Calculated properties

silicon, In$_{Si}$-Fe$_{i}$, charge 0, spin 3/2, about C2v symmetry, nucleus: Si with 4 Si at 2.35 to 2.36 Å, 5.95 Å from the atom with the most spin, mean of 2 alike by HSE06 hybrid DFT → net spin on the atom (in its Voronoi cell) 0.010 electrons, net s spin on the atom (in its PAW sphere) 0.001 electrons, net p spin on the atom (in its PAW sphere) 0.003 electrons